DFT results

zinc-blende BeS (space group F-43m) (+2% biaxial strain in the (110) plane, other dimensions held) was studied in G0W0+BSE, where its refractive index at 589 nm with excitons equals 2.452.